MgZnSe<sub>2</sub> (space group P3m1), (11-20)-oriented surface, 6.1-Å-thick slab / PET-OMat-S+D3(BJ) (machine-learned potential) / surface energy per unit area: 0.6 J/m^2
K<sub>4</sub>ZnAs<sub>2</sub> (space group R-3m), (11-20)-oriented surface, 8.5-Å-thick slab / PBEsol+D3(BJ) (remark: doubtful: it includes the strain energy of another functional's geometry) / surface energy per unit area: 0.5 J/m^2
Na<sub>2</sub>PtH<sub>6</sub> (space group Fm-3m), (110)-oriented surface, 10.2-Å-thick slab / SevenNet-l3i5 (machine-learned potential) / surface energy per unit area: 0.2 J/m^2
TaNbN (space group P4/nmm), (100)-oriented surface, 6.2-Å-thick slab / LDA (remark: doubtful: it includes the strain energy of another functional's geometry) / surface energy per unit area: 2.8 J/m^2